{"compound": "CuAu-ordered Ga2PAs", "system": "+1% biaxial strain parallel to (001)", "method": "WC", "computed bandgap energy [eV]": 0.8, "expt.": "unstrained GaP0.5As0.5 (alloy, F-43m): band gap = 2.05 eV"}
{"compound": "Ca4CoSe5", "space_group": "R-3m", "method": "MACE-MPA-0 (machine-learned potential)", "cell volume per atom [Å³ per atom]": 24}